Q: What does PBEsol+DMFT give for Ta6PdPt in Pm-3 (+0.8% uniaxial strain along [111])?
A: The long-time d-shell moment in the paramagnet (maximum over sites) is 0.011 μ_B, the largest unscreened (instantaneous) d-shell local moment is 0.888 μ_B and the mass enhancement m*/m is 1.004.

Q: What does PET-OMat-S+D3(BJ) (machine-learned potential) give for Sr3Mg2Li2As4 in P-3m1?
A: The average volume per atom is 23.5 Å³/atom.

Q: What does r²SCAN give for Cr2Pd2AgAu3 in Fmmm?
A: The E_form is -0.12 eV per atom.

Task: estimate the MACE-MPA-0 (machine-learned potential) result for Al4N3P in Cm.
Answer: Voigt–Reuss–Hill shear modulus 70.79 GPa, Hill Young's modulus EH 183.1 GPa, Poisson's ratio (Hill) 0.293, Vickers hardness (empirical model) 10.69 GPa, vL (polycrystal) 9.107 km/s and polycrystalline shear wave velocity 4.928 km/s

Task: estimate the r²SCAN result for SrTaH7 in P21/m (at 6 gigapascals) (remark: doubtful: two programs disagree under PBEsol).
Answer: me* 2.02 m0

Q: What does LDA give for TiSn3SSe7 in Pm?
A: The density of states within about 0.4 eV of the Fermi energy is 0.337 states/eV per atom.

Task: estimate the EAM (force field) result for NiCuAl2 in Imm2 (+2% biaxial strain in the (001) plane) (remark: doubtful: it relaxed to a cell whose proportions differ from the given one's by over 8%).
Answer: strain energy Es 3.394 meV atom⁻¹ and ⟨σ∥⟩ (tension positive) 1.883 GPa

Task: estimate the r²SCAN result for LiBGeS4 in C2 (remark: doubtful).
Answer: me* 1.30 m0